1. L12 NiPt₃ [Pm-3m, no. 221]: LDA electronic DOS in a window of about ±0.2 eV centered on the Fermi energy 1.599 states/eV per atom, mean Fermi velocity ⟨vF⟩ 3.077 10⁵ m/s, spin polarization P close to the Fermi level -34.59 %, maximum site-projected spin moment 0.521 μB
2. TiFeNiSi2 [I-4m2]: LDA electronic DOS in a window of about ±0.2 eV centered on the Fermi energy 0.674 states/eV per atom
3. Nb-Co-Zn compound NbCo₂Zn [Fm-3m, no. 225], biaxially strained by +2.4% in the (001) plane, cell otherwise fixed: HSE06 electronic DOS in a window of about ±0.2 eV centered on the Fermi energy 0.360 states/eV per atom, spin polarization P close to the Fermi level -40.81 %, maximum site-projected spin moment 1.917 μB
4. Al-Ni-In compound AlNi₂In [P6₃/mmc, no. 194]: LDA electronic DOS in a window of about ±0.2 eV centered on the Fermi energy 0.437 states/eV per atom
5. Ta-Nb-Mn-Fe compound Ta₄Nb₄MnFe [Cmmm, no. 65], under uniaxial strain of +2.4% in the [010] direction: MGGAC electronic DOS in a window of about ±0.2 eV centered on the Fermi energy 0.661 states/eV per atom
6. NbIr2 [I4/mmm]: GGA-PBEsol electronic DOS in a window of about ±0.2 eV centered on the Fermi energy 1.341 states/eV per atom, mean Fermi velocity ⟨vF⟩ 3.037 10⁵ m/s
7. Al5Y [P4/mmm]: r²SCAN (remark: doubtful) electronic DOS in a window of about ±0.2 eV centered on the Fermi energy 0.415 states/eV per atom
8. CGe₄Sn₃ [P3m1, no. 156]: vdW-DF3-opt1 electronic DOS in a window of about ±0.2 eV centered on the Fermi energy 0.119 states/eV per atom
9. Ba-Sr-Y compound Ba₂SrY [Cmmm, no. 65]: GGA-PBEsol electronic DOS in a window of about ±0.2 eV centered on the Fermi energy 1.235 states/eV per atom, mean Fermi velocity ⟨vF⟩ 2.413 10⁵ m/s, isotropic shear modulus μ (Hill approximation) 9.16 GPa, E_VRH 22.78 GPa, polarization-averaged intraband plasma energy 2.265 eV, orientation-averaged ρλ product 32.33 10⁻¹⁶ Ω m²
10. Y-Pd compound YPd [Cmcm, no. 63], under uniaxial strain of +2.4% in the [010] direction: HSE03 electronic DOS in a window of about ±0.2 eV centered on the Fermi energy 0.613 states/eV per atom, mean Fermi velocity ⟨vF⟩ 5.048 10⁵ m/s, tension-positive uniaxial stress 1.682 GPa
11. Ru-Pt compound Ru₂Pt [I4/mmm, no. 139]: r2SCAN+SOC electronic DOS in a window of about ±0.2 eV centered on the Fermi energy 0.862 states/eV per atom, mean Fermi velocity ⟨vF⟩ 5.315 10⁵ m/s
12. La-Ni-Ag compound La₂NiAg [R3m, no. 160]: vdW-DF electronic DOS in a window of about ±0.2 eV centered on the Fermi energy 0.908 states/eV per atom, mean Fermi velocity ⟨vF⟩ 2.752 10⁵ m/s
13. SrIrGa3 [I4mm]: HSE06 electronic DOS in a window of about ±0.2 eV centered on the Fermi energy 0.432 states/eV per atom
14. Pb5C2Ge3 [Cm]: SOGGA electronic DOS in a window of about ±0.2 eV centered on the Fermi energy 0.154 states/eV per atom
15. Ca-Zr-Ag compound CaZr₂Ag₂ [I4/mmm, no. 139]: HISS electronic DOS in a window of about ±0.2 eV centered on the Fermi energy 1.004 states/eV per atom
16. calcium copper antimonide (Ca₂Cu₃Sb) [R-3m, no. 166]: r²SCAN electronic DOS in a window of about ±0.2 eV centered on the Fermi energy 0.456 states/eV per atom, polarization-averaged intraband plasma energy 4.156 eV, intraband plasma frequency ωp (E ∥ ab) 3.227 eV, intraband plasma energy for polarisation parallel to the c axis 5.567 eV, orientation-averaged ρλ product 17.39 10⁻¹⁶ Ω m², bulk resistivity × MFP, basal plane 25.05 10⁻¹⁶ Ω m²